DFT results

Calculations on Ir-193 Moessbauer spectrometry of La2Ir2Ga3 (C2/m, #12) with r²SCAN yield a δ(Ir) relative to metallic Ir of 0.69 mm/s. With r²SCAN, we obtain for Ir-193 Moessbauer spectrometry of Ca2IrPd3As4 (P-4m2, #115) a δ(Ir) relative to metallic Ir of -0.80 mm/s.